Calculated properties

antiparallel bilayer of BN in Ab Cb stacking, stacking listed bottom to top, anions in uppercase; rev-vdW-DF2 (remark: not checked against measurements; sensitive to the choice of valence shells); energy relative to Ab Ba stacking: 3.86 meV per unit cell; distance from the top atomic plane of the lower layer to the bottom atomic plane of the upper layer: 3.319 Å